Simulation summary

r2SCAN+rVV10 predicts that InMe3 adsorbed on AlN(0001), with three F for every four top Al atoms (coverage 1.00 per nm², intact) (remark: partly dissociated, with a bond stretched by over 18%; the slab has an unscreened polarization field; at best metastable, as a reacted form is lower in r2SCAN+rVV10; a bond of the surface opens) has a net Bader charge of the adsorbate of 0.12 e and a vacuum level shift ΔE_vac due to adsorption of -1.02 eV. DFT-r2SCAN gives a Ga atom (bonded to 4 O; 2.76 Å from the defect) at an O vacancy (charge 0; the missing O was bonded to 2 Ga and 1 Zn; nearest metals Zn at 1.3 Å, Ga at 1.6 Å, Ga at 2.8 Å, Ga at 3.2 Å and Ga at 3.5 Å) in amorphous Ga-Zn-O with Ga:Zn = 2:1 (remark: such values missed their lab check; a learned potential made the glass; includes a lasting rearrangement of the glass) a NQCC C_Q for Ga-71 of 20.0 MHz and an electric-field-gradient (EFG) asymmetry η of 0.42.